DFT results

The reaction Al* + 3 F* + SiCl4(g) → Al vacancy + AlF2Cl(g) + SiFCl3(g) at a top Al atom (originally bonded to 2 O and 2 F) on F-covered amorphous Al2O3 (7.2 F atoms/nm²) (1.11 nm² cell) was studied in ωB97M-V//r2SCAN+rVV10 (remark: r2SCAN+rVV10 missed its lab check on which materials etch; one patch of a glass that a learned potential made; the surface is metastable, as it has a lower form), where its total reaction energy per atom removed equals 2.85 eV. Within RPBE//r2SCAN+rVV10, the etch reaction AlF3(s) + 2 NH3(g) → AlF(NH2)2(g) + 2 HF(g) of AlF3 bulk in R-3c (remark: only r2SCAN+rVV10 has a lab check's verdict) is found to have a total reaction energy per atom removed of 3.68 eV.